{"compound": "H/InN(000-1)", "system": "reaction Mg(C5H5)2(g) + H* → MgC5H5* + C5H6(g) (exchange with a surface group; the molecule's C atom bonds to the surface group's H atom, and the rest of the molecule stays on the surface) at a surface N atom, H coverage of 3/4 monolayer, surface supercell of 1.30 nm²", "method": "r²SCAN+rVV10", "remark": "not checked against measurements", "E_ads before reaction (negative = bound) [eV]": -1.11, "E(separated products) − E(separated reactants) [eV]": 0.20, "reaction energy from separated reactants to adsorbed products, before desorption [eV]": 0.22, "product desorption energy [eV]": -0.02}
{"compound": "β-Si3N4(10-10) with 4.5 NH2 and 4.5 NH per nm²", "system": "etch step (*N)3SiF + HF(g) → (*N)2SiF2 + *NH (HF breaking the Si-N back bond), 1.32 nm² cell", "method": "RPBE//r²SCAN+rVV10", "remark": "not checked against measurements", "adsorption energy E_ads before reaction (negative = exothermic) [eV]": -0.61, "ΔE_rxn from isolated reactants to product [eV]": -0.05, "reaction energy E_rxn of product formation at the best site located, referenced to infinitely separated reactants [eV]": -0.30}
{"compound": "low-quartz SiO2 (0001) surface covered with geminal silanols at 9.7 OH groups per nm²", "system": "etch step (*O)SiF3 + ClF3(g) → *OClF2 + SiF4(g) (ClF3 breaking the last Si-O back bond; once the site has reacted with 1 HF), 1.44 nm² surface cell", "method": "HSE06-D3(BJ)//r²SCAN+rVV10 with a ωB97M-V cluster correction", "remark": "not checked against measurements", "adsorption energy E_ads before reaction (negative = exothermic) [eV]": -0.31, "net energy change from isolated reactants to isolated products [eV]": 0.38, "reaction energy from separated reactants to adsorbed products [eV]": 0.02}
{"compound": "H/AlN(000-1)", "system": "reaction Mg(C5H5)2(g) + H* → MgC5H5* + C5H6(g) (exchange with a surface group; the molecule's C atom bonds to the surface group's H atom, and the rest of the molecule stays on the surface) at a surface N atom, H coverage of 3/4 monolayer, surface supercell of 1.00 nm²", "method": "HSE06-D3(BJ)//r²SCAN+rVV10", "remark": "not checked against measurements", "E_ads before reaction (negative = bound) [eV]": -1.32, "reaction energy from separated reactants to adsorbed products, before desorption [eV]": -1.03, "product desorption energy [eV]": 0.75}
{"compound": "Ge(100)-(2×1), with one H on each dimer atom", "system": "etch step (*Ge)2(*GeH)Ge(CH3) + H2O(g) → (*Ge)2Ge(CH3)(OH) + *GeH2 (H2O breaking the Ge-Ge dimer bond), 1.28 nm² cell", "method": "rev-vdW-DF2//r²SCAN+rVV10", "remark": "not checked against measurements", "adsorption energy E_ads before reaction (negative = exothermic) [eV]": -0.20, "ΔE_rxn from isolated reactants to product [eV]": 0.14}
{"compound": "Si(100)-(2×1), with one I on each dimer atom", "system": "etch step (*Si)2(*SiI)SiI + HF(g) → (*Si)2SiIF + *SiHI (HF breaking the Si-Si dimer bond), 1.18 nm² cell", "method": "RPBE//r²SCAN+rVV10", "remark": "not checked against measurements; includes the strain of a crowded layer", "adsorption energy E_ads before reaction (negative = exothermic) [eV]": -0.06, "ΔE_rxn from isolated reactants to product [eV]": 0.92}
{"compound": "Pt(111), with a quarter layer of O in fcc hollows (2×2)", "system": "etch step *Pt + *OH + HBr(g) → *Pt-Br + H2O(g) (HBr turning OH into H2O; once the site has reacted with 1 HBr), 1.07 nm² cell", "method": "RPBE//r²SCAN+rVV10", "remark": "not checked against measurements; its electronic state is in doubt", "E_ads before reaction (negative = bound) [eV]": 0.14, "energy of reaction between the separated reactants and the separated products [eV]": -1.35, "reaction energy from the separated reactants to the adsorbed products, before desorption [eV]": -1.33, "E_des of the gaseous product [eV]": -0.02}
{"compound": "bare 4H-SiC(11-20)", "system": "etch step CHF3(g) → CF2 (on 1 C and 1 Si) + F (on 1 Si) + H (on 1 C) (CHF3 breaking its C-F bond), 1.07 nm² cell", "method": "r²SCAN+rVV10", "remark": "not checked against measurements", "E_ads before reaction (negative = bound) [eV]": -0.46, "reaction energy referenced to the separated reactants [eV]": -3.22}
{"compound": "α-Al2O3(0001), hydroxylated, 15.3 bridging OH groups/nm²", "system": "reaction O-H* + Cu(dmap)2 → O-Cu(dmap)* + Hdmap (first ligand exchange; dmap = 1-dimethylamino-2-propoxo), 1.37 nm² surface cell", "method": "HSE06-D3(BJ)//r²SCAN+rVV10", "remark": "not checked against measurements", "E_ads before reaction (negative = bound) [eV]": -1.87, "E(separated products) − E(separated reactants) [eV]": -0.10, "reaction energy from separated reactants to separated products, best site found [eV]": -0.50, "reaction energy from separated reactants to adsorbed products, before desorption [eV]": -0.90, "product desorption energy [eV]": 0.80}
{"compound": "hydroxylated monoclinic HfO2(001), with 7.6 bridging OH per nm²", "system": "reaction O-AlEt2* + H2O → O-AlEt(OH)* + C2H6 (co-reactant's ligand exchange; following O-H* + AlEt3 → O-AlEt2* + C2H6; the grafted Al is bonded to two O of the surface), 1.06 nm² cell", "method": "r²SCAN+rVV10", "remark": "not checked against measurements", "adsorption energy E_ads of the reactant (negative = exothermic) [eV]": -1.05, "net energy change from isolated reactants to isolated products [eV]": -2.33, "reaction energy from isolated reactants to adsorbed products (before desorption) [eV]": -2.71, "gaseous product desorption energy [eV]": 0.38}
{"compound": "hydroxylated TiO2(001) (anatase), 4.7 terminal OH nm⁻²", "system": "etch step *Ti + *OH + HCl(g) → *Ti-Cl + H2O(g) (HCl turning OH into H2O), 1.28 nm² surface cell", "method": "RPBE//r²SCAN+rVV10", "remark": "not checked against measurements", "E_ads before reaction (negative = bound) [eV]": -0.21, "energy of reaction between the separated reactants and the separated products [eV]": 1.51, "reaction energy from the separated reactants to the adsorbed products, before desorption [eV]": 0.33}
{"compound": "(-111) surface of monoclinic ZrO2, hydroxylated with 4.5 bridging OH per nm²", "system": "reaction O-H* + AlCl3 → O-AlCl2* + HCl (first ligand exchange), 1.33 nm² supercell", "method": "rev-vdW-DF2//r²SCAN+rVV10", "remark": "not checked against measurements; includes a rearrangement of the surface", "adsorption energy E_ads of the reactant (negative = exothermic) [eV]": -3.32}
{"compound": "(10-10) surface of fluorinated wurtzite-type ZnO, 11.9 F atoms/nm²", "system": "ligand transfer F* + BF2Cl → Cl* + BF3, which hands Cl to a top Zn atom (originally bonded to 4 F and 1 O), 1.34 nm² surface cell", "method": "rev-vdW-DF2//r²SCAN+rVV10", "remark": "not checked against measurements; the surface is metastable, as it has a lower form", "E_ads before reaction (negative = bound) [eV]": -0.75, "energy of reaction between the separated reactants and the separated products [eV]": -1.12, "reaction energy from the separated reactants to the adsorbed products, before desorption [eV]": -1.69, "E_des of the gaseous product [eV]": 0.57}
{"compound": "bare Cu(111)", "system": "reaction CCTBA → CO* + C11H10Co2O5* (dissociative adsorption), 0.88 nm² cell", "method": "r²SCAN+rVV10", "remark": "not checked against measurements; a bond of the adsorbed molecule has already changed", "E_ads before reaction (negative = bound) [eV]": -1.39}
{"compound": "H/GaN(0001)", "system": "reaction AlCH3(g) + H* → AlH(CH3)* (insertion in a surface bond) at a surface Ga atom, H coverage of 3/4 monolayer, surface supercell of 1.05 nm²", "method": "rev-vdW-DF2//r²SCAN+rVV10", "remark": "not checked against measurements", "E_ads before reaction (negative = bound) [eV]": -2.63, "energy of reaction, from isolated reactants to product [eV]": -2.12}
{"compound": "non-crystalline InGaZnO4 bearing 6.9 surface OH groups per nm²", "system": "reaction O-SnCl3* + H2O → O-SnCl2(OH)* + HCl (co-reactant's ligand exchange; following O-H* + SnCl4 → O-SnCl3* + HCl; the grafted Sn is bonded to one O and one OH of the surface), 1.16 nm² supercell", "method": "r²SCAN+rVV10", "remark": "not checked against measurements; includes a rearrangement of the surface; one patch of a glass that a learned potential made; other bonds change too", "adsorption energy E_ads of the reactant (negative = exothermic) [eV]": -1.04}
{"compound": "hydroxylated bixbyite In2O3(111), OH_br density = 3.4 nm⁻² (br = bridging)", "system": "reaction O-SnBr3* + H2O → O-SnBr2(OH)* + HBr (co-reactant's ligand exchange; following O-H* + SnBr4 → O-SnBr3* + HBr; the grafted Sn is bonded to one O and one OH of the surface), 1.78 nm² surface cell", "method": "r²SCAN+rVV10", "remark": "not checked against measurements", "E_ads before reaction (negative = bound) [eV]": -1.11, "E(separated products) − E(separated reactants) [eV]": 0.69, "reaction energy from separated reactants to adsorbed products, before desorption [eV]": 0.34, "product desorption energy [eV]": 0.35}
{"compound": "clean germanium (001) surface with a 2×1 reconstruction", "system": "reaction AsH2C(CH3)3(g) → AsHC(CH3)3* + H* (dissociative adsorption; AsHC(CH3)3 goes to the Ge atom and H to the Sn atom) at neighbouring atoms of two dimers in one row (bare Ge and bare Sn), 2.56 nm² surface cell", "method": "rev-vdW-DF2//r²SCAN+rVV10", "remark": "not checked against measurements", "E_ads before reaction (negative = bound) [eV]": -1.00, "energy of reaction, from isolated reactants to product [eV]": -0.92}